Computed values

K2Ta2WO9 (P31m), temperature: 800 by PET-MAD corrected by r²SCAN, by classical dynamics → average linear CTE (300–800 K, MD with a DFT-corrected MLIP) 6.7 ×10⁻⁶ K⁻¹